Formula; Theory; Remark; Result
glassy Sb42Se58; r2SCAN with HSE06's shift; "a learned potential made the glass; this method failed a lab check: Tauc gap, between like materials"; calculated Tauc gap 1.30 eV
amorphous Si50Ca33P17 oxide; r2SCAN+rVV10; a learned potential made the glass; "density 2.643 g/cm³; Young's modulus 57.6 GPa; mean coordination of the cations 4.77; mean bond length 1.956 Å; formation energy -3.03 eV/atom"
glassy Sn0.33In0.3Zn0.26Ga0.11O1.535; r²SCAN; a learned potential made the glass; static dielectric constant 15.4
glassy Nb0.64Zr0.36O2.32; r2SCAN with HSE06's shift; a learned potential made the glass; "calculated Tauc gap 4.24 eV; refractive index at 633 nm 2.209"